When an ordered monolayer of the carboxylic acid C9H18O2 (R-COOH → RCOO* + H*, R = octyl, H* on a surface anion) on bare (101) surface of anatase TiO₂ is calculated with BEEF-vdW on rev-vdW-DF2 geometries (remark: this kind of calculation missed its lab check; at one density or more, protons moved, so the layer isn't quite the equation's product), the surface coverage that minimizes the energy per molecule (out of 2.58, 3.45 and 5.17) is 3.45 molecules/nm². When an ordered monolayer of the aminosilane C16H21NSi (O-H* + R-SiMe2(NMe2) → O-SiMe2R* + HNMe2, R = biphenyl-4-yl) on hydroxylated α-Al₂O₃(0001) (15.3 bridging OH/nm²) is calculated with optB88-vdW on rev-vdW-DF2 geometries (remark: this kind of calculation missed its lab check; at one density or more, includes a rearrangement of the surface), the surface coverage that minimizes the energy per molecule (out of 2.04, 2.56 and 3.41) is 2.04 molecules/nm².